Calculated properties

Task: estimate the LAK with a full core hole on r²SCAN geometries result for an O atom (of a hydroxyl; neighbours Ga at 2.02 Å (which has 5 O), Zn at 2.07 Å (5 O), In at 2.23 Å (5 O); H at 0.974 Å; 0.97 Å from the defect) at interstitial H (charge +1; as a hydroxyl; nearest metals Zn at 2.6 Å, Ga at 2.7 Å, In at 2.7 Å, Zn at 2.7 Å and Zn at 2.8 Å) in amorphous InGaZnO4 (cooled at 270 K/ps) (remark: such values missed their lab check; a learned potential made the glass).
Answer: O K-edge XAS onset shift vs. the same atom in the defect-free structure 1.94 eV and shift in the center of gravity of the O K-edge absorption relative to the same atom without the defect 1.26 eV

Task: estimate the r²SCAN+rVV10 result for a full inhibitor layer of chlorotrimethylsilane (bound by SiMe3Cl + H* → SiC3H9* + HCl) on amorphous SiO2 with 4.1 OH per nm² (1.45 nm² cell, 2.8 molecules per nm²) (remark: one patch of a glass that a learned potential made; the slab has a lower form; this layer may not form).
Answer: mean d_Si-O at the adsorbate-surface interface 1.67 Å, mean Q$_{Bader}$ of a molecule's largest adsorbed fragment 0.87 e and change in the cell's dipole moment from the uninhibited surface (positive if its positive end points outward) 0.54 e Å